Calculated properties

Crystal & Symmetry & Case & Functional & Electron affinity [eV] \\
\hline
corundum-type Mg4Ta2O9 & P-3c1 & (10-11) surface, ending in O (out of 3 O) over Mg (out of Mg2Ta), O (out of 3 O), 2 O (out of 3 O), MgTa (out of Mg2Ta), 2 O (out of 3 O) and Mg2Ta, from the bulk band edges & r²SCAN & 2.29 \\
trigonal InSiTe$_{3}$ & P-31m & (0001) face, top layer 3 Te, then Si, from the bulk band edges & HSE06 & 4.57 \\
monoclinic Ba$_{2}$V$_{2}$O$_{7}$ & C2/m & (11-1) face, top layer 2 O, then V, from the bulk band edges & r²SCAN & 3.38 \\
orthorhombic CuInSeS & I2$_{1}$2$_{1}$2$_{1}$ & (011) face, top layer Cu, then S, from the bulk band edges & HSE06 & 4.79 \\
orthorhombic SrAlO(BO$_{3}$) & Pccn & (110) face, top layer O, then O and Al, from the bulk band edges & HSE06 & 2.22 \\
monoclinic BaBi$_{2}$O$_{4}$ & C2/m & (100) face, top layer Bi, then O, from the bulk band edges & r2SCAN+rVV10 & 1.81 \\
orthorhombic CaZnO$_{2}$ & Pna2$_{1}$ & (110) face, top layer Ca, then O and Zn, from the bulk band edges & HSE06 & 1.66 \\
monoclinic Sr$_{2}$Cu(PO$_{4}$)$_{2}$ & C2/m & (310) face, top layer 2 O, then O, from the bulk band edges & HSE06 & 3.90 \\